Simulation summary

[r2SCAN] LiTbW2O8 (space group C2) (remark: without LO-TO splitting): ω_max(Γ) = 926 cm⁻¹
[r2SCAN] Sr2ClF3 (space group P-3m1) (remark: without LO-TO splitting): ω_max(Γ) = 350 cm⁻¹
[r²SCAN+rVV10] tetragonal sodium tetrachloropalladate (space group No. 123) (remark: without LO-TO splitting): ω_max(Γ) = 344 cm⁻¹
[r2SCAN] ZnSc2O4 (space group Fd-3m) (remark: without LO-TO splitting): ω_max(Γ) = 633 cm⁻¹
[r²SCAN+rVV10] GaOCl (space group Pca21) (remark: without LO-TO splitting): ω_max(Γ) = 712 cm⁻¹
[r²SCAN+rVV10] TlI5 (space group P-1) (remark: without LO-TO splitting): ω_max(Γ) = 171 cm⁻¹
[r²SCAN+rVV10] tetragonal BeGa2Te4 (space group No. 82) (remark: without LO-TO splitting): ω_max(Γ) = 454 cm⁻¹
[r2SCAN] CsLuCdTe3 (space group Cmcm) (remark: without LO-TO splitting): ω_max(Γ) = 170 cm⁻¹
[r²SCAN+rVV10] orthorhombic Cd(NO3)Br (space group No. 33) (remark: without LO-TO splitting): ω_max(Γ) = 1484 cm⁻¹
[r²SCAN+rVV10] rhombohedral Sc3In3SnSe7 (space group No. 146) (remark: without LO-TO splitting): ω_max(Γ) = 265 cm⁻¹
[r2SCAN] orthorhombic Ca2SbO3(OH)3 (space group No. 31) (remark: without LO-TO splitting): ω_max(Γ) = 2771 cm⁻¹
[r2SCAN] orthorhombic Na2TiGeO5 (space group No. 46) (remark: without LO-TO splitting): ω_max(Γ) = 877 cm⁻¹